KNaTiF6 (P4/nmm); DFT-HSE06; calculated Eg 7.07 eV
Cs3Mg2ZnBi3 (Cmme, no. 67); r2SCAN+rVV10; net spin moment 0.00 Bohr magnetons per atom
Mn7O8 (Fm-3m), double counting: following, kelvin: 600; PBEsol+DMFT at 600 K, paramagnetic; DMFT-calculated electronic gap of the paramagnet 3.2 eV; DMFT long-time local moment along one axis in the paramagnetic state, maximum over sites 4.8 μB; largest DMFT instantaneous on-site magnetic moment (z component) 4.84 μB
NaTl2CeF6 (Fm-3m, no. 225); r2SCAN+U; density 6.24 g/cm^3; formation energy with respect to competing phases 85 meV/atom
Rb2Mn3S4 (Cm, no. 8); DFT-r2SCAN; net spin moment 0.00 Bohr magnetons per atom
NdOs2B2 (Fddd, no. 70); DFT-PBE; ΔHf -0.42 eV per atom
OH2ICl (Cm, no. 8); r2SCAN+D4; net spin moment 0.00 Bohr magnetons per atom
ordered Ba0.25Sr0.5Ca0.25Zn (Pmmn, no. 59); DFT-r2SCAN; volume per atom 31.8 A^3/atom
ordered PbMg0.5Cd0.5O3 (R3, no. 146); DFT-r2SCAN; net spin moment 0.00 Bohr magnetons per atom
MnCo2PdN (P4/mmm, no. 123), transition: Curie; r2SCAN linear response, mean field; TC^MFA (linear response) 1247 K
Ba2Co4O7 (Imm2, no. 44); r2SCAN+U; volume per atom 15.5 A^3/atom
V2O5 (Cc, no. 9), element: V; PBEsol+U+V (U and V by linear response); PBEsol+U+V max. site moment 0.00 μB
Ba2SrBr6 (P-3, no. 147); r2SCAN+rVV10; density 4.68 g/cm^3; crystal binding energy relative to isolated atoms 4.20 eV per atom
LiMn2CuP2 (P-4m2, no. 115); DFT-r2SCAN; density 4.43 g/cm^3; formation energy with respect to competing phases 14 meV/atom; crystal binding energy relative to isolated atoms 3.67 eV per atom
TlBa4Cu3O8 (P4/mnc); DFT-r2SCAN; volume per atom 16.7 A^3/atom
Mn2ZnP2 (P42/nmc, no. 137); DFT-r2SCAN; net spin moment 0.00 Bohr magnetons per atom